DFT results

## Ag1 In5 Li2 (space group I4/mmm, tetragonal)
optB88-vdW results
remark: doubtful: it includes the strain energy of another functional's geometry
E<sub>mix</sub> (ref. LiAg<sub>3</sub> and LiIn<sub>3</sub>, both Pm-3m): 13.91 meV atom⁻¹